Computed values

formula & space group & case & theory & remark & result \\
\hline
amorphous InGaZnO_x (In/Ga/Zn molar ratio 2/1/1) & - & Zn atom (bonded to 3 O and 1 H; to 4 O without the defect; 1.85 Å from the defect) at an O vacancy holding one H (charge +1; as H on metal; the missing O was bonded to 1 Ga and 2 Zn; nearest metals Ga at 1.9 Å, Zn at 2.0 Å, Zn at 2.8 Å, Zn at 3.0 Å and Zn at 3.3 Å) & r2SCAN & such values missed their lab check; a learned potential made the glass; the sign means little, as η is near 1 & ⁶⁷Zn quadrupolar coupling constant C_Q 29.3 MHz; EFG tensor asymmetry 0.97 \\
tetragonal PbTiO3 & P4mm & As on Ti's site & DD-RSH-CAM & this method missed its lab check & highest stable charge state 1 e; lowest stable charge state -1 e \\
amorphous SiO2 with 4.1 OH per 100 Å² of surface & - & reaction C3H9Si* + H2 → C3H10Si + H* at a full inhibitor layer of (diethylamino)trimethylsilane (bound by SiMe3(NEt2) + H* → SiC3H9* + C4H11N; 2.8 per nm²), 1.45 nm² cell, gas at 10 Pa & transition-state theory on rev-vdW-DF2//r²SCAN+rVV10 & r2SCAN+rVV10 missed its lab check on layers' densities and losses; one patch of a glass that a learned potential made; the loss may only thin the layer; the slab has a lower form & log10 of the net rate per site in s⁻¹ at 150 °C, ignoring competing reactions -25.9; log10 of the net rate per site in s⁻¹ at 250 °C, ignoring competing reactions -20.4; log10 of the net rate per site in s⁻¹ at 350 °C, ignoring competing reactions -16.6; log10 of the net rate per site in s⁻¹ at 450 °C, ignoring competing reactions -13.9 \\
gaseous HfOCl⁻ & - & singlet, anion of: chlorooxohafnium & ωB97X-D3(BJ) & - & ω_harm (mode 1 of 3, numbered by increasing wavenumber) 131 cm^-1; ω_harm (mode 2 of 3, numbered by increasing wavenumber) 303 cm^-1; ω_harm (mode 3 of 3, numbered by increasing wavenumber) 912 cm^-1 \\
rutile O2Ti & P4_2/mnm, tetragonal & Mn_i & HSE06 & a lower state may be missing; less sure for a partly filled d or f shell; the host's gap is unsure; this method missed its lab check & (+4/+3) thermodynamic transition level above the valence band edge 2.05 eV; (+4/+3) thermodynamic transition level below the conduction band edge 1.36 eV \\
SiO adsorbed on Ru/Si-terminated CsCl-type RuSi(110) & - & - & rev-vdW-DF2 & this method missed its lab check; a pose that displaces a surface atom is lower & Ead (negative = bound) -1.98 eV; E_f [H2O(g)/SiH4(g)/H2(g) reference] -0.67 eV \\
h-BN-like Al0.75Sc0.25N with 8.33% In substitution on the cation sublattice, layers constrained to be planar & - & stress-free, one quasi-random Al32Sc12In4N48 cell & r²SCAN+rVV10 & - & average AIM (Bader) charge of Al 2.51 e; average AIM (Bader) charge of In 1.62 e; average AIM (Bader) charge of Sc 1.89 e; average AIM (Bader) charge of N -2.28 e \\
H2O impurity (one molecule, intact or as two OH) in amorphous 10:1:1 In-Ga-Zn oxide & - & at a site beside a void where it rests at charge 0 as two hydroxyls, with O bonded to Zn at 2.11 Å, In at 2.16 Å, In at 2.26 Å, and O bonded to Zn at 2.10 Å, In at 2.14 Å, In at 2.39 Å & HSE06 (relaxed in HSE06) & a learned potential made the glass; not checked against measurements, and a related check on crystals missed; one site in one model; includes a lasting rearrangement of the glass & dissociation energy ΔE_diss (intact molecule → two hydroxyls) -0.97 eV \\
CH3CHCH2 adsorbed on the Rh (111) facet & - & - & rev-vdW-DF2 & this method missed its lab check on binding energies & free energy of adsorption with harmonic vibrational contributions at 200 °C and 10 Pa -0.01 eV; free energy of adsorption with harmonic vibrational contributions at 300 °C and 10 Pa 0.25 eV; free energy of adsorption with harmonic vibrational contributions at 400 °C and 10 Pa 0.50 eV \\
gas-phase silylation reaction HfCl4 + SiHCl3 → Hf(SiCl3)Cl3 + HCl & - & - & transition-state theory with Eckart tunneling on CCSD(T)//ωB97X-D3(BJ) & not checked against measurements; its basis overbinds saddles with such heavy atoms, so the barrier is probably too low & log10(k∞/cm³ molecule⁻¹ s⁻¹) at 100 °C -43.0; log10(k∞/cm³ molecule⁻¹ s⁻¹) at 200 °C -36.9; log10(k∞/cm³ molecule⁻¹ s⁻¹) at 300 °C -33.0; log10(k∞/cm³ molecule⁻¹ s⁻¹) at 400 °C -30.2 \\
NTi & Fm-3m, cubic & solute W atoms, rich limits set by the pure elements or spontaneous vacancies, ignoring other compounds & optB86b-vdW on r²SCAN geometries & the same calculation in r2SCAN missed its lab check & equilibrium activation energy Q for diffusion via Ti vacancies in the Ti-rich limit, measured from its lowest-energy site 6.73 eV; Q (V_Ti mechanism, equilibrium, N-rich, from the most stable site) 4.22 eV \\
bare Mo(110) & - & surface Mo atom (bonded to 10 Mo, and to Cl and Ti of the adsorbate; 0.1 Å above the adsorbate-free surface's top heavy atom; one of 2 alike) beside the adsorbed product of the step TiCl2* → TiCl* + Cl* (earlier: TiCl4 dissociates at its bond to Cl, then the fragment gives Cl to the face), coverage 0.89 per nm² & RPBE ΔSCF on r²SCAN+rVV10 geometries & its lab check passed, but had no case like this; the product may have lower forms & BE(Mo 3d5/2) relative to the Fermi edge with single-line experimental calibration 227.77 eV; Mo 3d5/2 CLS relative to the substrate component -0.13 eV \\
beta-N4Si3 & - & (C_N–P_Si) defect complex, charge +1, spin 1/2, on the N site with 3 Si at a mean 1.73 Å, about Cs symmetry & PBEsol on HSE06 geometries & - & net unpaired spin on all carbon atoms combined 0.61 electrons; net unpaired spin on all nitrogen atoms combined 0.32 electrons; net unpaired spin on all phosphorus atoms combined 0.03 electrons; net unpaired spin on all silicon atoms combined 0.04 electrons \\
the reaction SiCl3N(CH3)2* → N(CH3)2* + SiCl3* on Si-terminated CoSi2(111) & - & - & RPBE//rev-vdW-DF2 & only an estimate, as no saddle converged & transition-state energy referenced to the vapour-phase reactant 2.04 eV \\
H-covered Ge(001)-2×1, strained by +1.5% in its plane & - & reaction H* + H* → H2(g) (recombinative desorption; both atoms leave one Ge atom) with both atoms from the first of two neighbouring top atoms that aren't dimerised (GeH-H and GeH-H), 2.64 nm² cell & r²SCAN+rVV10 & not checked against measurements & energy of reaction to the separated products 0.93 eV; reaction energy to the adsorbed products, before desorption 1.01 eV \\
Ru substituting for Al at the Σ3 (112)[1-10] symmetric tilt grain boundary in CsCl-type NiAl & - & substituting for Al 1.3 Å from the boundary plane, one solute atom per 0.80 nm² & r2SCAN & not checked against measurements; a lower, rearranged form isn't counted & energy of the segregated solute minus that of the solute on a substitutional site in bulk NiAl -0.54 eV \\